crystal  space group  theory  m*_e along the lightest axis [mₑ]  heaviest principal electron mass [mₑ]  electron DOS mass [mₑ]  energy of the next band above the CBM at the same k-point, relative to the CBM [eV]  minimum CB to CB+1 separation ΔE_min around the CBM [eV]  energy of the lowest opposite-spin conduction state above the conduction band minimum [eV]
CdInSbTe  R3m, rhombohedral  r2SCAN+rVV10  0.04  0.06  0.04  0.93  0.86  0.00
LiNiMnO4  Imma, orthorhombic  r2SCAN+U  1.68  4.07  3.15  0.13  0.00  1.36